DFT results

* cyclo-[CH(SiI2)CHCHCHCH] on Si-terminated TaSi2(10-12): rev-vdW-DF2 (remark: some starts fell apart, so it may be short-lived) longest iodine-silicon bond length in the adsorbate 2.68 Å, adsorbate Si–C bond length 1.93 Å, d_max(C-C) within the adsorbate 1.55 Å
* the reaction Ir(MeCp)(cod)* → Ir(cyclo[CCH2CH2CHCHCH2CH2CH])(MeCp)* + H* on Ir(111) precovered with 5.6 NH per nm², 1.61 nm² cell, cod: 1,5-cyclooctadiene: harmonic transition-state theory on r2SCAN+rVV10//rev-vdW-DF2 (remark: the same calculation in rev-vdW-DF2 missed its lab check on clean surfaces' barriers; the layer has a lower arrangement that the search missed; the search may have missed a lower arrangement of the layer; may be too fast, as any rise to the separated fragments isn't counted) log10 k_fwd (s⁻¹) at 200 °C 4.2, log10 k_fwd (s⁻¹) at 300 °C 5.8, log10 k_fwd (s⁻¹) at 400 °C 6.9
* low-density a-InGaZnO4 (ρ = 5.24 g/cm³), In atom (bonded to 5 O; 2.44 Å from the defect) at an O vacancy holding one H (charge +1; as H on metal; the missing O was bonded to 2 In and 1 Ga; nearest metals Ga at 1.8 Å, In at 2.3 Å, In at 2.4 Å, Ga at 3.3 Å and In at 3.4 Å): DFT (r2SCAN) (remark: such values missed their lab check, which had only other elements; a learned potential made the glass) indium-115 quadrupolar coupling C_Q 286 MHz, EFG tensor asymmetry 0.31
* amorphous MoO3 slab with a surface OH density of 4.1 per nm², modeling the native oxide on molybdenum, reaction O-H* + HfI4 → O-HfI3* + HI, 1.46 nm² cell: r2SCAN+rVV10 (remark: one patch of a glass that a learned potential made) H–I separation at the saddle point for the bond that forms 1.78 Å, Hf–O separation at the saddle point for the bond that forms 2.17 Å, d_TS(O–H) of the bond cleaved in the reaction 1.37 Å, d_TS(Hf–I) of the bond cleaved in the reaction 3.12 Å, lower limit on the imaginary-mode wavenumber at the TS 638 cm^-1, ΔZPE‡ relative to the separated reactants -0.16 eV
* CaPdSn2 [Cmcm], r2SCAN structure, axes a < c < b: r2SCAN + spin-orbit coupling average Fermi velocity 8.10 ×10⁵ m/s
* gaseous SiF(NMe2)3, name: tris(dimethylamino)fluorosilane: ωB97X-D3(BJ) R_Si–F 1.614 Å, Si–N distance (center to ligand) 1.702 Å, F–Si–N valence angle 107 degrees, N–Si–N valence angle 112 degrees
* amorphous In-Ga-Zn oxide (In:Ga:Zn = 4:1:1), O atom (bonded to 3 In; 3.02 Å from the defect) at interstitial H (charge +1; as a hydroxyl; nearest metals Zn at 2.5 Å, In at 2.6 Å, Ga at 2.6 Å, In at 2.7 Å and In at 3.0 Å): LAK on r2SCAN geometries (remark: such values missed their lab check; a learned potential made the glass) ¹⁷O quadrupole coupling C_Q (eQV_zz/h) 2.96 MHz
* dissociation of adsorbed HCOOH into adsorbed CHOH and O on Co(0001): optB88-vdW//rev-vdW-DF2 (remark: not checked against measurements) ΔE of reaction with adsorbates at infinite separation -0.09 eV
* interstitial H in amorphous In-Ga oxide (In:Ga = 3:1), mean over samples: HSE06 (relaxed in HSE06) (remark: a learned potential made the glass; not checked against measurements; the RPA puts such levels lower in energy) (+1/-1) transition level below the conduction band minimum (most stable site for each charge state, hydride only for charge -1) -1.15 eV
* hexafluoroacetylacetone (enol) adsorbed on W(110), with half a layer of O in threefold hollows (2×1), coverage 0.88 per nm², intact: rev-vdW-DF2 (remark: not checked against measurements) adsorption energy E_ads (negative = exothermic) -1.16 eV
* initially bare NiSi(010) surface (Pnma, shortest axis b) at an adsorbed H coverage of 7.1 nm⁻², reaction 1/2 H2(g) → H(surface), 1.13 nm² cell: RPBE//r2SCAN+rVV10 (remark: not checked against measurements; a rebuilt layer, which a real surface needn't reach; the starting surface has a lower form) mean ΔE_rxn from zero up to this coverage -0.27 eV, mean ΔE_rxn from 3.5 nm⁻² up to this coverage -0.09 eV
* am-Al2O3 with a surface OH concentration of 7.2 per nm², surface Al atom (bonded to 6 O; 2.0 Å below the adsorbate-free surface's top heavy atom) beside reacted HCl (split into Cl (on Al) and H (on O)), coverage 0.90 per nm²: PBEsol ΔSCF on r2SCAN+rVV10 geometries (remark: its lab check passed, but had no case like this; one small patch, and a learned potential made the glass; the surface is metastable, as it has a lower form; other products may be lower) Al 2p3/2 chemical shift referenced to the substrate's own Al 2p3/2 line 0.79 eV
* tungsten disilicide [I4/mmm], stacking fault on the (110) plane, with a shift of 1/4[1-11], under 2% compressive biaxial strain in the plane: PBEsol on r2SCAN geometries (remark: the same calculation in r2SCAN missed its lab check) planar fault energy 531 mJ/m²
* gaseous W(tBu)F5, name: (tert-butyl)pentafluorotungsten: ωB97M-V//ωB97X-D3(BJ) ΔE for relaxation of the cation from the neutral geometry to a weakly bound fragment complex -2.20 eV, negative-ion energy change on relaxing from the neutral's geometry -0.46 eV
* isolated Cu adatom on 2 ML of pseudomorphic Pd on Mo(110): transition-state theory on RPBE with r2SCAN+rVV10's prefactor (remark: not checked against measurements; the adatom is partly embedded, or the surface buckles under it; probably depends on the cell's size; the added element's arrangement is assumed) rate constant k_hop(25 °C) per path, easiest direction 330000 s⁻¹, rate constant k_hop(100 °C) per path, easiest direction 8.6e+06 s⁻¹, rate constant k_hop(250 °C) per path, easiest direction 3.5e+08 s⁻¹, rate constant k_hop(400 °C) per path, easiest direction 2.8e+09 s⁻¹
* SiCl4 adsorbed on Ti5Si3(0001) exposing both Si and Ti atoms: RPBE//rev-vdW-DF2 (remark: the same calculation in rev-vdW-DF2 missed its lab check on binding energies; its magnetic state may differ from rev-vdW-DF2's; the program warned about an electronic state; some starts fell apart, so it may be short-lived) harmonic-oscillator adsorption free energy at 10 Pa, 200 °C 0.28 eV, harmonic-oscillator adsorption free energy at 10 Pa, 300 °C 0.53 eV, harmonic-oscillator adsorption free energy at 10 Pa, 400 °C 0.76 eV